First-principles data

AlLa2SrO in P2/m, no. 10, B incorporated on the O sublattice, 1-in-6 replacement by hybrid DFT (HSE06) => substitution energy 6.94 eV